r2SCAN predicts that a HfZrN(10-11) slab (P3m1, no. 156) (Zr termination above N) has a work function φ of 3.47 eV.